First-principles data

WTaRbO6 [Imma, no. 74] was studied in HSE06, where its theoretical bandgap energy equals 4.2 eV. Measurements on WTaRbO6 (Fd-3m) find a band gap of 3.8 eV (powder).